First-principles data

According to PET-OMat-S (machine-learned potential), SrRh3Zn2 (space group P6/mmm) has an elastic constant C44 of 53.06 GPa, a Poisson's ratio (Hill average) of 0.295, a longitudinal speed of sound in a polycrystal of 4.737 km/s, a transverse speed of sound in a polycrystal of 2.553 km/s and an elastic Debye temperature of 324.3 K.
According to HSE06+D3(BJ), Br substituting for S (site 1 of 3) in orpiment (As2S3) (space group P21/c) (2.78% Br) has a calculated widest gap near the Fermi level of 1.775 eV and a calculated gap between filled and empty levels of 0.000 eV. As measured, undoped As2S3 (monoclinic, P21/c) has a band gap of 2.5 eV.
According to r²SCAN, the neutral cobalt vacancy in CoNiCu2 (space group P3m1) (36-atom cell, from the pure elements) has a formation energy of 1.57 eV.
According to LDA, a substitutional arsenic impurity at the selenium site (site 3 of 4) in Ga8Te3Se4S (space group P1) (1 in 8) (remark: doubtful) has a net spin moment of the cell of 0.000 μB and a largest spin moment on one atom of 0.000 μB.
According to r²SCAN, neutral interstitial hydrogen in Mn2Rh6B (space group Fm-3m) (36-atom cell) has a largest shift of a host atom of 0.080 Å.
At the PBEsol level, Na2ZnPH (100) (space group P21/m) (6.0 Å film) shows an electron affinity of 1.29 eV.
At the r²SCAN+SOC level, the neutral indium vacancy in CaAuAgIn (space group F-43m) (32-atom cell, from the pure elements) (remark: doubtful: it includes the strain energy of another functional's geometry) shows a formation energy of 1.59 eV.
According to r²SCAN, V3Co7 (100) (space group C2/m) (18.6 Å film) has a mean distance to the nearest neighbour of 2.373 Å, a distance between the film's outermost nuclei of 17.05 Å and a shortest distance between two atoms of 2.244 Å.
At the HSE06 level, a substitutional arsenic impurity at the sulfur site (site 2 of 2) in Sr5S4Se (space group C2/m) (1 in 12) shows a calculated widest gap near the Fermi level of 1.548 eV, a calculated gap between filled and empty levels of 1.148 eV and a net spin moment of the cell of 1 μB.
At the sX-LDA level, MgCdTeS (space group Cm) shows a mean electron effective mass of 0.17 electron masses.
According to PBEsol, the neutral molybdenum vacancy (next to 3 C and 3 N) in NbMo3C2N2 (space group P-6m2) (32-atom cell) has a density of states within about 0.4 eV of the Fermi level of 0.371 states/eV per atom.
According to r²SCAN+rVV10, a 2D sheet of YGaI4 (space group C2/m) (2 layers) has a hole mass (harmonic mean over directions) of 0.528 m_e.